compound & symmetry & system & functional & remark & result \\
\hline
cubic Rh$_{2}$Zn & #227 & - & HSEsol & - & calculated band gap 0.00 eV \\
tetragonal ZrTe & #129 & (001) in-plane biaxial strain of -1.2% & LDA & without LO-TO splitting & highest optical phonon frequency at Γ 194 cm-1 \\
ScZrZn2 & Fm-3m & - & GGA-PBEsol & - & C$_{44}$ 76.10 GPa; isotropically averaged Drude plasma energy 3.337 eV; ρ$_{0λ}$ averaged over transport directions 13.00 10⁻¹⁶ Ω m²; Hill-averaged Poisson ratio 0.300; longitudinal acoustic velocity (polycrystalline average) 5.092 km/s; transverse wave speed c$_{T}$ in a polycrystalline solid 2.720 km/s \\
cubic CuBC$_{4}$N$_{4}$ & #215 & - & ωB97X & doubtful: the cell isn't fully relaxed & calculated band gap 9.85 eV \\
tetragonal MgB$_{2}$GeN$_{4}$ & #121 & +1.2% [100] uniaxial strain & GGA-PBEsol & - & total (electronic + ionic) dielectric constant 11.5 \\
tetragonal RhTi$_{2}$ & #139 & (001) biaxial strain, ε$_{∥}$ = -3.6%, ε$_{⊥}$ = 0 & SG4 & doubtful: the average over energy may be far from the value at the Fermi level itself, and can even change the other way & density of states within about 0.2 eV of the Fermi energy 0.400 states/eV per atom \\
monoclinic Zr$_{3}$Y$_{3}$SbAs$_{5}$ & #8 & - & GGA-PBEsol & - & formation energy -1.29 eV atom⁻¹ \\
hexagonal Mo$_{6}$As$_{5}$P & #189 & - & HSE & - & formation energy -0.38 eV atom⁻¹ \\